InNb₅ [Cmmm, No. 65]; r²SCAN; ε_2^inter(3 eV) 19; ε_2^inter(5 eV) 13
NbY₂La₃N₆ [C2/m, No. 12]; r²SCAN; ε_2^inter(3 eV) 5.1; ε_2^inter(5 eV) 5.9
SnGa₆Zn₂ [C2/m, No. 12]; r²SCAN; ε_2^inter(3 eV) 10; ε_2^inter(5 eV) 2.4
PdRu₂Ti₃ [P4/mmm, No. 123]; r²SCAN; ε_2^inter(0.5 eV) 61; ε_2^inter(0.75 eV) 37; ε_2^inter(1 eV) 30; ε_2^inter(1.25 eV) 24; ε_2^inter(1.5 eV) 21; ε_2^inter(2 eV) 23
Zr₄ScP₅ [I4/mmm, No. 139]; r²SCAN; ε_2^inter(0.5 eV) 35; ε_2^inter(0.75 eV) 16; ε_2^inter(1 eV) 11; ε_2^inter(1.25 eV) 7.1; ε_2^inter(1.5 eV) 7.0; ε_2^inter(2 eV) 7.7
Co₅Nb [F4̄3m, No. 216]; r²SCAN; ε_2^inter(3 eV) 22; ε_2^inter(5 eV) 8.6
V₃Hf₂Si₄ [P2₁/c, No. 14]; r²SCAN; ε_2^inter(3 eV) 14; ε_2^inter(5 eV) 10
Sc3HfNi8 [R3m]; r²SCAN; ε_2^inter(3 eV) 12; ε_2^inter(5 eV) 7.8
Zn₂MgCa₄ [R3̄m, No. 166]; r²SCAN; ε_2^inter(0.5 eV) 128; ε_2^inter(0.75 eV) 46; ε_2^inter(1 eV) 25; ε_2^inter(1.25 eV) 17; ε_2^inter(1.5 eV) 10; ε_2^inter(2 eV) 6.1
Zr2Rh5Sn [Pbam]; r²SCAN; ε_2^inter(0.5 eV) 32; ε_2^inter(0.75 eV) 22; ε_2^inter(1 eV) 24; ε_2^inter(1.25 eV) 27; ε_2^inter(1.5 eV) 25; ε_2^inter(2 eV) 32
Lu₂CTe [P6₃/mmc, No. 194]; r²SCAN; ε_2^inter(0.5 eV) 4.2; ε_2^inter(0.75 eV) 0.71; ε_2^inter(1 eV) 4.2; ε_2^inter(1.25 eV) 6.9; ε_2^inter(1.5 eV) 7.2; ε_2^inter(2 eV) 8.0
BaSrAg [I4mm]; r²SCAN; ε_2^inter(0.5 eV) 18; ε_2^inter(0.75 eV) 22; ε_2^inter(1 eV) 24; ε_2^inter(1.25 eV) 26; ε_2^inter(1.5 eV) 17; ε_2^inter(2 eV) 7.9